Simulation summary

- ordered Cd0.5Mg0.5S0.5Se0.5 in P3m1: HSE06@PBE theoretical direct gap E_g,dir 2.650 eV
- ordered Cd0.5Zn0.5Te in P3m1: PBE theoretical direct gap E_g,dir 0.619 eV
- CdZnPbO4 in Pmma: MACE-MPA-0+D3(BJ) (machine-learned potential) modulus of rigidity (Hill average) 37.59 GPa, modulus of elasticity (Hill average) 102.2 GPa, Poisson's ratio (Voigt–Reuss–Hill average) 0.360, aggregate compressional wave velocity V_P 4.720 km/s, S-wave velocity of the polycrystalline material 2.207 km/s, Debye temperature from elastic constants 308.4 K
- ordered TlTa0.5Nb0.5O3 in P4/mmm: PBEsol lowest optical-branch frequency at the BZ center (negative for an imaginary mode) -235.8 cm^-1
- Be2Ta in Fd-3m, at 12 GPa: PBE theoretical band gap 0.00 eV
- ordered NaMnP0.5As0.5 in P4mm, spins ferromagnetic: PBE magnetization M 0.49 μB per atom
- MgSn3O4 in P4mm, on the lattice of CdSn3O4: PBE+D3(BJ) electron effective mass 0.43 m0
- ordered In0.5Sc0.5N in P4/mmm: PBEsol length of lattice vector a 3.220 Å, cell parameter along the c axis 4.607 Å, crystal density 6.529 g/cc, average nearest-neighbor distance 2.277 Å